DFT results

the reaction COOH* → CO2* + H* on Hf/N-terminated HfN(100)
functional: harmonic transition-state theory on r2SCAN+rVV10//rev-vdW-DF2
remark: the same calculation in rev-vdW-DF2 missed its lab check on barriers
log10 of the forward rate constant in s⁻¹ (200 °C): 3.8
log10 of the forward rate constant in s⁻¹ (300 °C): 5.4
log10 of the forward rate constant in s⁻¹ (400 °C): 6.5
log10 of the backward rate constant in s⁻¹ (300 °C, per site at unit coverages): -3.7

monolayer AlGaSe₂Te in the α-In₂Se₃ structure (bottom to top: Se-Al-Te-Ga-Se), the polar form is the one with its fourfold metal below, in a form with sixfold metals and the middle anion off-centre, on the polar form's lattice
functional: r2SCAN+rVV10
remark: not checked against measurements; rough, as the gap is nearly or fully closed; the gap closes away from the polar form, so it's sensitive to the k-mesh; the polar form is unstable
energy relative to the polar form: -113.46 meV per 5-atom cell

NaCl-type AlN with 8.33% Be and 8.33% Sn substitution on the cation sublattice, zero stress, one Al₄₀Be₄Sn₄N₄₈ special quasirandom structure (SQS)
functional: HSE06 on r2SCAN+rVV10 geometries
remark: the same calculation in r2SCAN+rVV10 missed its lab check
energy relative to the wurtzite phase: 364.5 meV per formula unit

amorphous In-Zn oxide (In:Zn = 2:1), O atom (bonded to 3 In at 2.07 to 2.11 Å), defect-free, quenched sample 4
functional: HSE06 on r2SCAN geometries
remark: such values missed their lab check; a learned potential made the glass
quadrupole coupling C_Q of ¹⁷O: 5.51 MHz

ZnMgO₂ in Pmc2₁, sodium substituting for zinc, chemically ordered alloy
functional: r2SCAN with HSE06 band edges + a polaron self-interaction correction
remark: the host's gap may be too narrow; this method missed its lab check
transition level above valence band (0/-1): 1.19 eV
transition level below conduction band (0/-1): 2.68 eV

amorphous In2O3, metal atom (of those within 4 Å) whose 1s level changes most at interstitial H (charge +1)
functional: LAK ΔSCF on r2SCAN geometries
remark: not checked against measurements; a learned potential made the glass; without the cell's charged background, about 0.2 eV higher per unit of positive charge; some sites aren't minima in HSE06; some sites include a lasting rearrangement of the glass
core-level In 3d binding-energy shift (relative to its element's mean in the defect-free film, mean over 29 sites where that is In): 0.28 eV
core-level In 3d binding-energy shift (relative to its element's mean in the defect-free film, lowest of 29 sites where that is In): -0.15 eV
core-level In 3d binding-energy shift (relative to its element's mean in the defect-free film, highest of 29 sites where that is In): 0.86 eV
core-level In 3d binding-energy shift (relative to its element's mean in the defect-free film, mean over the 13 sites where it's bonded to 5 O): 0.29 eV
core-level In 3d binding-energy shift (relative to its element's mean in the defect-free film, mean over the 14 sites where it's bonded to 6 O): 0.21 eV

wurtzite gallium(III) nitride in P6₃mc, lithium interstitial neighboring iron substituting for gallium, charge 0, Cs symmetry, local vibrational mode: the 4th highest of 6, mostly of atoms other than the defect's Li, in a phonon gap
functional: r2SCAN meta-GGA
remark: its lab check passed, but had no case like this
harmonic wavenumber: 487 cm-1

ZrN in Fm-3m, under a constant hydrostatic pressure of 8 GPa, in shear on (110) along [1-10], other stresses relaxed, stress and strain counted from the hydrostatic state
functional: r2SCAN meta-GGA
true shear stress (at 1.4% shear strain): 3.38 GPa
true shear stress (at 3.5% shear strain): 8.47 GPa
true shear stress (at 7% shear strain): 16.8 GPa
true shear stress (at 10.5% shear strain): 23.9 GPa